## La4Sc3InO12 [P-1]
HSE06 results
remark: doubtful: it includes the strain energy of another functional's geometry
energy of mixing from LaInO3 and LaScO3 in the Pnma structure: 0.469 meV/atom

## La2ScInO6 [P21/c]
GGA-PBE results
remark: doubtful: it includes the strain energy of another functional's geometry
energy of mixing from LaInO3 and LaScO3 in the Pnma structure: -0.626 meV/atom